DFT results

optPBE-vdW run on Ag5Cu4 [Fmmm], (010) surface plane, 4.0 Å film (remark: doubtful) finished: vacuum work function = 4.71 eV